First-principles data

tetragonal ZrIn2CdS6 in #109; r²SCAN+rVV10; net magnetic moment 0.00 μB/atom
RhSnF7 in Pnna; r2SCAN meta-GGA; volume 14.5 Å³/atom
BaCuSi in P213, (110) surface; r²SCAN+rVV10; work function 2.11 eV
rhombohedral Pb2Hf3CN in #160; r2SCAN meta-GGA; density 12.14 g/cm³; cohesive energy 6.19 eV/atom; states at Fermi level 0.238 per eV per atom